First-principles data

We ran B2GP-PLYP-D3(BJ)//ωB97X-D3(BJ) on the loss of OH from H3PO3 to give HOPHO in the gas phase (parent molecule: phosphonic acid) (remark: not checked against measurements) and found that its bond dissociation energy at 0 K is 5.00 eV.
When the gas-phase dissociation GaMe(OSiH3) → GaMe + SiH3O is calculated with CCSD(T)//ωB97X-D3(BJ) (remark: not checked against measurements), the bond dissociation energy at 0 K is 3.20 eV.
We ran r2SCAN-D4//ωB97X-D3(BJ) on the gas-phase bond fission of YCl3(NH3) yielding YCl2(NH3) + Cl (remark: not checked against measurements) and found that its bond dissociation energy at 0 K is 5.65 eV.
When the gas-phase bond fission of AlCl3 yielding AlCl2 + Cl is calculated with ωB97M-V//ωB97X-D3(BJ) (remark: not checked against measurements), the bond dissociation energy at 0 K is 5.01 eV.
When the gas-phase dissociation Ti(NH2)(NMe2) → Ti(NH2) + NMe2 is calculated with ωB97M-V//ωB97X-D3(BJ) (remark: not checked against measurements; a structure keeps a stray imaginary mode), the bond dissociation energy at 0 K is 3.47 eV.
When the gas-phase dissociation GeMeI3 → GeMeI2 + I is calculated with PBE0-D3(BJ)//ωB97X-D3(BJ) (remark: not checked against measurements), the bond dissociation energy at 0 K is 2.61 eV.
We ran ωB97M-V//ωB97X-D3(BJ) on the gas-phase dissociation GaMe(OEt) → GaMe + OEt (remark: not checked against measurements; a structure keeps a stray imaginary mode) and found that its bond dissociation energy at 0 K is 2.16 eV.
We ran r2SCAN-D4//ωB97X-D3(BJ) on the gas-phase dissociation W(PH3) → W + PH3 (remark: not checked against measurements; includes a large, rough spin-orbit shift; a ground state's spin is unsure; the neutral has a lower form) and found that its bond dissociation energy at 0 K is 0.56 eV.
When the loss of PF3 from Co(PF3)3 to give Co(PF3)2 in the gas phase is calculated with PBE0-D3(BJ)//ωB97X-D3(BJ) (remark: not checked against measurements; the double hybrid and the other functionals disagree), the bond dissociation energy at 0 K is 1.62 eV.
We ran ωB97M-V//ωB97X-D3(BJ) on the gas-phase dissociation Ti(vinyl)(OMe)3 → Ti(vinyl)(OMe)2 + OCH3 (remark: not checked against measurements) and found that its bond dissociation energy at 0 K is 4.10 eV.
When the gas-phase bond fission of SF2Br yielding SF2 + Br is calculated with PBE0-D3(BJ)//ωB97X-D3(BJ) (remark: not checked against measurements), the bond dissociation energy at 0 K is 0.82 eV.
We ran ωB97M-V//ωB97X-D3(BJ) on the gas-phase dissociation HfCpH → HfH + Cp (remark: not checked against measurements; a ground state's spin is unsure; spin-contaminated; a structure keeps a stray imaginary mode) and found that its bond dissociation energy at 0 K is 4.54 eV.
We ran r2SCAN-D4//ωB97X-D3(BJ) on the gas-phase dissociation GaH(OiPr) → Ga(OiPr) + H (remark: not checked against measurements) and found that its bond dissociation energy at 0 K is 1.20 eV.
We ran CCSD(T)//ωB97X-D3(BJ) on the gas-phase dissociation AuMe(CNMe) → AuMe + CNMe (CNMe: methyl isocyanide) (remark: not checked against measurements) and found that its bond dissociation energy at 0 K is 1.78 eV.
We ran r2SCAN-D4//ωB97X-D3(BJ) on the gas-phase dissociation GaBr2I → GaBrI + Br (remark: not checked against measurements) and found that its bond dissociation energy at 0 K is 3.43 eV.
We ran ωB97M-V//ωB97X-D3(BJ) on the gas-phase dissociation Zr(NMe2)2(OH) → Zr(NMe2)2 + OH (remark: not checked against measurements; a ground state's spin is unsure; spin-contaminated) and found that its bond dissociation energy at 0 K is 5.59 eV.
We ran B2GP-PLYP-D3(BJ)//ωB97X-D3(BJ) on the gas-phase bond fission of NbH3 yielding NbH2 + H (remark: not checked against measurements; a structure keeps a stray imaginary mode) and found that its bond dissociation energy at 0 K is 2.67 eV.
We ran r2SCAN-D4//ωB97X-D3(BJ) on the gas-phase dissociation SiMeBr2 → SiBr2 + CH3 (remark: not checked against measurements) and found that its bond dissociation energy at 0 K is 2.12 eV.
We ran CCSD(T)//ωB97X-D3(BJ) on the gas-phase dissociation ZrCl2Br → ZrClBr + Cl (remark: not checked against measurements) and found that its bond dissociation energy at 0 K is 5.26 eV.
When the loss of SH from Y(SH)3 to give Y(SH)2 in the gas phase is calculated with B2GP-PLYP-D3(BJ)//ωB97X-D3(BJ) (remark: not checked against measurements), the bond dissociation energy at 0 K is 4.03 eV.
We ran ωB97M-V//ωB97X-D3(BJ) on the loss of H2O from GeCl2(OH2) to give GeCl2 in the gas phase (remark: not checked against measurements) and found that its bond dissociation energy at 0 K is 0.55 eV.
When the gas-phase dissociation ZrCl3(StBu) → ZrCl2(StBu) + Cl is calculated with B2GP-PLYP-D3(BJ)//ωB97X-D3(BJ) (remark: not checked against measurements), the bond dissociation energy at 0 K is 5.10 eV.
When the gas-phase bond fission of TiF3(OH) yielding TiF2(OH) + F is calculated with PBE0-D3(BJ)//ωB97X-D3(BJ) (remark: not checked against measurements), the bond dissociation energy at 0 K is 5.61 eV.
When the loss of OH from Zr(OH)4 to give Zr(OH)3 in the gas phase is calculated with B2GP-PLYP-D3(BJ)//ωB97X-D3(BJ) (remark: not checked against measurements), the bond dissociation energy at 0 K is 5.40 eV.
When the gas-phase bond fission of LuI3 yielding LuI2 + I is calculated with B2GP-PLYP-D3(BJ)//ωB97X-D3(BJ) (remark: not checked against measurements), the bond dissociation energy at 0 K is 3.82 eV.
When the gas-phase dissociation GeMe3(CH2Ph) → GeMe3 + CH2Ph is calculated with ωB97M-V//ωB97X-D3(BJ) (remark: not checked against measurements), the bond dissociation energy at 0 K is 2.99 eV.
When the gas-phase dissociation MoO2(OMe) → MoO(OMe) + O is calculated with r2SCAN-D4//ωB97X-D3(BJ) (remark: not checked against measurements), the bond dissociation energy at 0 K is 6.54 eV.
We ran ωB97M-V//ωB97X-D3(BJ) on the gas-phase dissociation Y(vinyl)Cl2 → YCl2 + C2H3 (remark: not checked against measurements) and found that its bond dissociation energy at 0 K is 3.59 eV.
We ran CCSD(T)//ωB97X-D3(BJ) on the gas-phase dissociation OiPr → MeCHO + CH3 (parent molecule: isopropoxyl radical) (remark: not checked against measurements) and found that its bond dissociation energy at 0 K is 0.21 eV.
We ran PBE0-D3(BJ)//ωB97X-D3(BJ) on the gas-phase bond fission of ReO(OH) yielding Re(OH) + O (remark: not checked against measurements) and found that its bond dissociation energy at 0 K is 6.65 eV.
When the gas-phase dissociation MoCl4(OtBu) → MoCl4 + OtBu is calculated with B2GP-PLYP-D3(BJ)//ωB97X-D3(BJ) (remark: not checked against measurements), the bond dissociation energy at 0 K is 2.83 eV.
When the gas-phase bond fission of WOF4(AsH3) yielding WOF3(AsH3) + F is calculated with PBE0-D3(BJ)//ωB97X-D3(BJ) (remark: not checked against measurements), the bond dissociation energy at 0 K is 5.02 eV.